First-principles data

Within r2SCAN meta-GGA, ruthenium at the iridium position (Ru_Ir) (next to 4 Ir and 8 Nb) in tetragonal Nb3Ir4Zn [P4/mmm] (1 in 16) is found to have a unit-cell parameter a of 2.894 Å, a unit-cell edge length c of 14.62 Å, an average distance from the dopant site to its 12 nearest neighbors of 2.821 Å and an atomic volume change ΔΩ/Ω_0 of -0.008 %.
Indium at the silicon position (In_Si) in monoclinic SiWO5 [C2/c] (1 in 4) was studied in HSE06 hybrid DFT, where its calculated widest gap in the density of states around E_F equals 3.398 eV, its calculated highest occupied to lowest unoccupied eigenvalue gap equals 0.266 eV, its total magnetic moment per cell equals 1 Bohr magnetons and its max. atomic spin moment m_s equals 0.202 Bohr magnetons.
Within HSE06 hybrid DFT, a neutral Zn vacancy in Ca3Ag7Zn2 [C2/m] (36-atom cell) is found to have an electronic DOS in a window of about ±0.4 eV centered on the Fermi energy of 0.397 states/eV per atom.
monoclinic Zr4Ta2NbVGe4 [C2/m] was studied in PET-OMAD-S (machine-learned potential), where its transverse wave speed c_T in a polycrystalline solid equals 2.615 km/s and its Θ_D (elastic) equals 333.6 K.
Within r2SCAN meta-GGA, L12 Fe3Ga is found to have a bulk elastic modulus of 172 GPa.
KSnH [Ama2] was studied in HSE06 hybrid DFT, where its unit-cell parameter a equals 4.656 Å, its unit cell dimension b equals 13.16 Å, its unit-cell edge length c equals 5.513 Å, its crystallographic density D_x equals 3.122 g cm⁻³, its mean nearest-neighbour distance equals 2.086 Å and its minimum nearest-neighbour distance equals 1.802 Å.
La substituting for K in K2HfTaO6 [Fm-3m] (1 in 8) was studied in optB88-vdW, where its electronic DOS in a window of about ±0.4 eV centered on the Fermi energy equals 0.356 states/eV per atom.
Within r2SCAN+D3(BJ), a (101) slab of tetragonal BaMgAsH [P4/nmm] (11.9 Å film) is found to have an ionization energy of 4.81 eV.
The (110) surface of TaMo10 [C2/m] (8.3 Å film) was studied in EAM (force field), where its E_surf equals 2.60 J m⁻².
A neutral native aluminum interstitial (Al_i) in orthorhombic Ga2Al5P7 [Imm2] (28-atom cell, from the pure elements) was studied in HSE06 hybrid DFT (remark: doubtful: it includes the strain energy of another functional's geometry), where its E_f equals 4.49 eV.
Within HSE06 hybrid DFT, a (100) slab of orthorhombic Ac4CoCl5 [Immm] (4.0 Å film) is found to have a calculated bandgap energy of 0.24 eV.
Within SOGGA11, B3 aluminum phosphide (remark: doubtful) is found to have an orientationally averaged electronic relative permittivity ε_r,∞ of 8.714 and an orientationally averaged refractive index in the long-wavelength limit of 2.952. When AlP (F-43m) is measured, the electronic permittivity is 7.56 and the refractive index is 3 (zincblende, 300 K).